## antiperovskite BiCa3N
AMSET without the carriers' screening of phonons (r2SCAN's bands fitted to HSE06's, with spin-orbit coupling) results
p-type carrier mobility at 600 K computed with AMSET: 106 cm²/Vs
(S²σ)_max for hole doping (AMSET, T = 600 K): 6.7 μW/(cm K²)
Seebeck coefficient calculated with AMSET at 600 K and a hole concentration of 10¹⁹ cm⁻³: 208 μV/K
maximum p-type thermoelectric figure of merit at 600 K (assumed κL): 0.32
hole drift mobility along the second-best axis at T = 600 K from AMSET: 106 cm²/Vs
1/τ_POP (holes, pure crystal, 600 K): 88.4 per ps

## tetragonal Sr8P5I [I-4]
AMSET without the carriers' screening of phonons (r2SCAN's bands fitted to HSE06's, with spin-orbit coupling) results
p-type carrier mobility at 600 K computed with AMSET: 6 cm²/Vs
(S²σ)_max for hole doping (AMSET, T = 600 K): 4.0 μW/(cm K²)
Seebeck coefficient calculated with AMSET at 600 K and a hole concentration of 10¹⁹ cm⁻³: 401 μV/K
maximum p-type thermoelectric figure of merit at 600 K (assumed κL): 0.21
hole drift mobility along the second-best axis at T = 600 K from AMSET: 6 cm²/Vs
1/τ_POP (holes, pure crystal, 600 K): 274.8 per ps

## BiInSe3 [R3m]
AMSET without the carriers' screening of phonons (r2SCAN's bands fitted to HSE06's, with spin-orbit coupling) results
p-type carrier mobility at 600 K computed with AMSET: 20 cm²/Vs
(S²σ)_max for hole doping (AMSET, T = 600 K): 5.8 μW/(cm K²)
Seebeck coefficient calculated with AMSET at 600 K and a hole concentration of 10¹⁹ cm⁻³: 296 μV/K
maximum p-type thermoelectric figure of merit at 600 K (assumed κL): 0.22
hole drift mobility along the second-best axis at T = 600 K from AMSET: 18 cm²/Vs
1/τ_POP (holes, pure crystal, 600 K): 176.3 per ps

## ternary skutterudite Rh2Ge3Se3 [R-3], temperature: 600, carriers: holes, doping: 19
AMSET, without screening, in r2SCAN with spin-orbit coupling results
p-type carrier mobility at 600 K computed with AMSET: 175 cm²/Vs
Seebeck coefficient calculated with AMSET at 600 K and a hole concentration of 10¹⁹ cm⁻³: 208 μV/K
(S²σ)_max for hole doping (AMSET, T = 600 K): 10.5 μW/(cm K²)

## monoclinic Al2Sr3P4 [C2/c]
AMSET without the carriers' screening of phonons (r2SCAN's bands fitted to HSE06's, with spin-orbit coupling) results
p-type carrier mobility at 600 K computed with AMSET: 17 cm²/Vs
(S²σ)_max for hole doping (AMSET, T = 600 K): 4.0 μW/(cm K²)
Seebeck coefficient calculated with AMSET at 600 K and a hole concentration of 10¹⁹ cm⁻³: 313 μV/K
maximum p-type thermoelectric figure of merit at 600 K (assumed κL): 0.21
hole drift mobility along the second-best axis at T = 600 K from AMSET: 9 cm²/Vs
1/τ_POP (holes, pure crystal, 600 K): 183.9 per ps

## tetragonal MgGeAs2 [I-42d]
AMSET without the carriers' screening of phonons (r2SCAN's bands fitted to HSE06's, with spin-orbit coupling) results
p-type carrier mobility at 600 K computed with AMSET: 84 cm²/Vs
(S²σ)_max for hole doping (AMSET, T = 600 K): 24.0 μW/(cm K²)
Seebeck coefficient calculated with AMSET at 600 K and a hole concentration of 10¹⁹ cm⁻³: 337 μV/K
maximum p-type thermoelectric figure of merit at 600 K (assumed κL): 0.70
hole drift mobility along the second-best axis at T = 600 K from AMSET: 72 cm²/Vs
1/τ_POP (holes, pure crystal, 600 K): 39.2 per ps

## Föppl-structure Li2O2
AMSET without the carriers' screening of phonons (r2SCAN's bands fitted to HSE06's, with spin-orbit coupling) results
p-type carrier mobility at 600 K computed with AMSET: 1 cm²/Vs
(S²σ)_max for hole doping (AMSET, T = 600 K): 4.0 μW/(cm K²)
Seebeck coefficient calculated with AMSET at 600 K and a hole concentration of 10¹⁹ cm⁻³: 596 μV/K
maximum p-type thermoelectric figure of merit at 600 K (assumed κL): 0.22
hole drift mobility along the second-best axis at T = 600 K from AMSET: 1 cm²/Vs
1/τ_POP (holes, pure crystal, 600 K): 653.9 per ps

## half-Heusler FeTaSb
AMSET without the carriers' screening of phonons (r2SCAN's bands fitted to HSE06's, with spin-orbit coupling) results
p-type carrier mobility at 600 K computed with AMSET: 23 cm²/Vs
(S²σ)_max for hole doping (AMSET, T = 600 K): 82.6 μW/(cm K²)
Seebeck coefficient calculated with AMSET at 600 K and a hole concentration of 10¹⁹ cm⁻³: 540 μV/K
maximum p-type thermoelectric figure of merit at 600 K (assumed κL): 1.88
hole drift mobility along the second-best axis at T = 600 K from AMSET: 23 cm²/Vs
1/τ_POP (holes, pure crystal, 600 K): 70.9 per ps

## Cu2Al2TeS3 [C2], temperature: 600, carriers: holes, doping: 19
AMSET, without screening, in r2SCAN with spin-orbit coupling results
p-type carrier mobility at 600 K computed with AMSET: 10 cm²/Vs
Seebeck coefficient calculated with AMSET at 600 K and a hole concentration of 10¹⁹ cm⁻³: 474 μV/K
(S²σ)_max for hole doping (AMSET, T = 600 K): 10.2 μW/(cm K²)

## orthorhombic TaBiO4
AMSET without the carriers' screening of phonons (r2SCAN's bands fitted to HSE06's, with spin-orbit coupling) results
p-type carrier mobility at 600 K computed with AMSET: 1 cm²/Vs
(S²σ)_max for hole doping (AMSET, T = 600 K): 3.9 μW/(cm K²)
Seebeck coefficient calculated with AMSET at 600 K and a hole concentration of 10¹⁹ cm⁻³: 534 μV/K
maximum p-type thermoelectric figure of merit at 600 K (assumed κL): 0.20
hole drift mobility along the second-best axis at T = 600 K from AMSET: 1 cm²/Vs
1/τ_POP (holes, pure crystal, 600 K): 578.0 per ps

## tetragonal SnGa4Sb2Se [I-42m]
AMSET without the carriers' screening of phonons (r2SCAN's bands fitted to HSE06's, with spin-orbit coupling) results
p-type carrier mobility at 600 K computed with AMSET: 116 cm²/Vs
Seebeck coefficient calculated with AMSET at 600 K and a hole concentration of 10¹⁹ cm⁻³: 349 μV/K
hole drift mobility along the second-best axis at T = 600 K from AMSET: 110 cm²/Vs
1/τ_POP (holes, pure crystal, 600 K): 28.7 per ps
relative contribution of polar optical phonons to hole scattering in the pure crystal at 600 K: 83 %
p-type conductivity at p = 10¹⁹ cm⁻³ and 600 K (AMSET): 132 S/cm

## tetragonal Ga2ZnGeN4 [I-42m]
AMSET without the carriers' screening of phonons (r2SCAN's bands fitted to HSE06's, with spin-orbit coupling) results
p-type carrier mobility at 600 K computed with AMSET: 14 cm²/Vs
(S²σ)_max for hole doping (AMSET, T = 600 K): 17.6 μW/(cm K²)
Seebeck coefficient calculated with AMSET at 600 K and a hole concentration of 10¹⁹ cm⁻³: 475 μV/K
maximum p-type thermoelectric figure of merit at 600 K (assumed κL): 0.66
hole drift mobility along the second-best axis at T = 600 K from AMSET: 14 cm²/Vs
1/τ_POP (holes, pure crystal, 600 K): 114.7 per ps

## SrBiO3 [P21/c]
AMSET without the carriers' screening of phonons (r2SCAN's bands fitted to HSE06's, with spin-orbit coupling) results
p-type carrier mobility at 600 K computed with AMSET: 6 cm²/Vs
(S²σ)_max for hole doping (AMSET, T = 600 K): 9.8 μW/(cm K²)
Seebeck coefficient calculated with AMSET at 600 K and a hole concentration of 10¹⁹ cm⁻³: 477 μV/K
maximum p-type thermoelectric figure of merit at 600 K (assumed κL): 0.44
hole drift mobility along the second-best axis at T = 600 K from AMSET: 7 cm²/Vs
1/τ_POP (holes, pure crystal, 600 K): 340.5 per ps

## Sr5Sn2P6 [Pbam]
AMSET without the carriers' screening of phonons (r2SCAN's bands fitted to HSE06's, with spin-orbit coupling) results
p-type carrier mobility at 600 K computed with AMSET: 15 cm²/Vs
(S²σ)_max for hole doping (AMSET, T = 600 K): 8.3 μW/(cm K²)
Seebeck coefficient calculated with AMSET at 600 K and a hole concentration of 10¹⁹ cm⁻³: 403 μV/K
maximum p-type thermoelectric figure of merit at 600 K (assumed κL): 0.43
hole drift mobility along the second-best axis at T = 600 K from AMSET: 4 cm²/Vs
1/τ_POP (holes, pure crystal, 600 K): 167.6 per ps

## monoclinic ThCu2Sr2Se5 [C2/m]
AMSET without the carriers' screening of phonons (r2SCAN's bands fitted to HSE06's, with spin-orbit coupling) results
p-type carrier mobility at 600 K computed with AMSET: 4 cm²/Vs
(S²σ)_max for hole doping (AMSET, T = 600 K): 4.9 μW/(cm K²)
Seebeck coefficient calculated with AMSET at 600 K and a hole concentration of 10¹⁹ cm⁻³: 424 μV/K
maximum p-type thermoelectric figure of merit at 600 K (assumed κL): 0.22
hole drift mobility along the second-best axis at T = 600 K from AMSET: 4 cm²/Vs
1/τ_POP (holes, pure crystal, 600 K): 391.0 per ps

## orthorhombic KAs [P2_12_12_1]
AMSET without the carriers' screening of phonons (r2SCAN's bands fitted to HSE06's, with spin-orbit coupling) results
p-type carrier mobility at 600 K computed with AMSET: 3 cm²/Vs
(S²σ)_max for hole doping (AMSET, T = 600 K): 2.8 μW/(cm K²)
Seebeck coefficient calculated with AMSET at 600 K and a hole concentration of 10¹⁹ cm⁻³: 439 μV/K
maximum p-type thermoelectric figure of merit at 600 K (assumed κL): 0.15
hole drift mobility along the second-best axis at T = 600 K from AMSET: 1 cm²/Vs
1/τ_POP (holes, pure crystal, 600 K): 460.5 per ps

## monoclinic BiBO3 [P2_1/c]
AMSET without the carriers' screening of phonons (r2SCAN's bands fitted to HSE06's, with spin-orbit coupling) results
p-type carrier mobility at 600 K computed with AMSET: 3 cm²/Vs
(S²σ)_max for hole doping (AMSET, T = 600 K): 1.6 μW/(cm K²)
Seebeck coefficient calculated with AMSET at 600 K and a hole concentration of 10¹⁹ cm⁻³: 379 μV/K
maximum p-type thermoelectric figure of merit at 600 K (assumed κL): 0.09
hole drift mobility along the second-best axis at T = 600 K from AMSET: 2 cm²/Vs
1/τ_POP (holes, pure crystal, 600 K): 532.8 per ps

## BeAl2S4 [I-42m]
AMSET without the carriers' screening of phonons (r2SCAN's bands fitted to HSE06's, with spin-orbit coupling) results
p-type carrier mobility at 600 K computed with AMSET: 2 cm²/Vs
(S²σ)_max for hole doping (AMSET, T = 600 K): 9.2 μW/(cm K²)
Seebeck coefficient calculated with AMSET at 600 K and a hole concentration of 10¹⁹ cm⁻³: 607 μV/K
maximum p-type thermoelectric figure of merit at 600 K (assumed κL): 0.45
hole drift mobility along the second-best axis at T = 600 K from AMSET: 2 cm²/Vs
1/τ_POP (holes, pure crystal, 600 K): 304.9 per ps

## orthorhombic Ta8RaO14 [Pbam]
AMSET without the carriers' screening of phonons (r2SCAN's bands fitted to HSE06's, with spin-orbit coupling) results
p-type carrier mobility at 600 K computed with AMSET: 1 cm²/Vs
(S²σ)_max for hole doping (AMSET, T = 600 K): 1.4 μW/(cm K²)
Seebeck coefficient calculated with AMSET at 600 K and a hole concentration of 10¹⁹ cm⁻³: 548 μV/K
maximum p-type thermoelectric figure of merit at 600 K (assumed κL): 0.08
hole drift mobility along the second-best axis at T = 600 K from AMSET: 1 cm²/Vs
1/τ_POP (holes, pure crystal, 600 K): 256.0 per ps

## hexagonal AlSe [P6_3/mmc], temperature: 600, bands: hse06, carriers: holes, doping: 19
AMSET without the carriers' screening of phonons (r2SCAN's bands fitted to HSE06's, with spin-orbit coupling) results
p-type carrier mobility at 600 K computed with AMSET: 20 cm²/Vs
hole drift mobility along the second-best axis at T = 600 K from AMSET: 5 cm²/Vs
relative contribution of polar optical phonons to hole scattering in the pure crystal at 600 K: 80 %
1/τ_POP (holes, pure crystal, 600 K): 122.2 per ps
hole mobility at p = 10¹⁹ cm⁻³ and 600 K (AMSET): 14 cm²/Vs
p-type conductivity at p = 10¹⁹ cm⁻³ and 600 K (AMSET): 22 S/cm

## cubic Cd3MgSe4 [P-43m], temperature: 600, bands: hse06, carriers: holes, doping: 19
AMSET without the carriers' screening of phonons (r2SCAN's bands fitted to HSE06's, without spin-orbit coupling) results
p-type carrier mobility at 600 K computed with AMSET: 7 cm²/Vs
hole drift mobility along the second-best axis at T = 600 K from AMSET: 7 cm²/Vs
relative contribution of polar optical phonons to hole scattering in the pure crystal at 600 K: 92 %
1/τ_POP (holes, pure crystal, 600 K): 261.7 per ps
hole mobility at p = 10¹⁹ cm⁻³ and 600 K (AMSET): 6 cm²/Vs
p-type conductivity at p = 10¹⁹ cm⁻³ and 600 K (AMSET): 10 S/cm

## monoclinic InAgTeSe [Cc]
AMSET without the carriers' screening of phonons (r2SCAN's bands fitted to HSE06's, with spin-orbit coupling) results
p-type carrier mobility at 600 K computed with AMSET: 28 cm²/Vs
(S²σ)_max for hole doping (AMSET, T = 600 K): 12.6 μW/(cm K²)
Seebeck coefficient calculated with AMSET at 600 K and a hole concentration of 10¹⁹ cm⁻³: 364 μV/K
maximum p-type thermoelectric figure of merit at 600 K (assumed κL): 0.49
hole drift mobility along the second-best axis at T = 600 K from AMSET: 24 cm²/Vs
1/τ_POP (holes, pure crystal, 600 K): 89.1 per ps

## monoclinic Zn2Cd2TeSe3 [C2]
AMSET without the carriers' screening of phonons (r2SCAN's bands fitted to HSE06's, with spin-orbit coupling) results
p-type carrier mobility at 600 K computed with AMSET: 17 cm²/Vs
(S²σ)_max for hole doping (AMSET, T = 600 K): 9.8 μW/(cm K²)
Seebeck coefficient calculated with AMSET at 600 K and a hole concentration of 10¹⁹ cm⁻³: 391 μV/K
maximum p-type thermoelectric figure of merit at 600 K (assumed κL): 0.43
hole drift mobility along the second-best axis at T = 600 K from AMSET: 16 cm²/Vs
1/τ_POP (holes, pure crystal, 600 K): 143.6 per ps

## monoclinic Ag2Ba4O7 [P2_1/c], temperature: 600, carriers: holes, doping: 19
AMSET, without screening, in r2SCAN+U with spin-orbit coupling results
p-type carrier mobility at 600 K computed with AMSET: 0.0 cm²/Vs
Seebeck coefficient calculated with AMSET at 600 K and a hole concentration of 10¹⁹ cm⁻³: 595 μV/K
(S²σ)_max for hole doping (AMSET, T = 600 K): 2.2 μW/(cm K²)